Compound, Functional, Remark, Shortest adsorbate-to-substrate C–Sc bond distance [Å], Shortest adsorbate-to-substrate N–Sc bond distance [Å], "r_max(C–H), adsorbate-internal bonds [Å]", "r_max(C–N), adsorbate-internal bonds [Å]"
CH3NCH2 adsorbed on the (010) surface of ScSi with mixed Sc/Si termination (lattice parameters c < a < b), rev-vdW-DF2, the program warned about an electronic state, 2.25, 2.00, 1.14, 1.44